Calculated properties

Task: estimate the G0W0@ωB97X-D3(BJ)//ωB97X-D3(BJ) result for gaseous Cu(acac)2 (name: bis(acetylacetonato)copper) (remark: not checked against measurements).
Answer: binding energy of occupied level 37 counted down from the HOMO, degenerate levels counted once 14.8 eV, binding energy of occupied level 38 counted down from the HOMO, degenerate levels counted once 15.1 eV, binding energy of occupied level 39 counted down from the HOMO, degenerate levels counted once 15.2 eV, binding energy of occupied level 40 counted down from the HOMO, degenerate levels counted once 15.2 eV, binding energy of occupied level 41 counted down from the HOMO, degenerate levels counted once 16.0 eV and binding energy of occupied level 42 counted down from the HOMO, degenerate levels counted once 16.1 eV

Task: estimate the G0W0@ωB97X-D3(BJ)//ωB97X-D3(BJ) result for gaseous Co(EtCp)F (name: (ethylcyclopentadienyl)fluorocobalt) (remark: not checked against measurements).
Answer: binding energy of occupied level 37 counted down from the HOMO, degenerate levels counted once 24.9 eV, binding energy of occupied level 38 counted down from the HOMO, degenerate levels counted once 27.5 eV and binding energy of occupied level 39 counted down from the HOMO, degenerate levels counted once 33.7 eV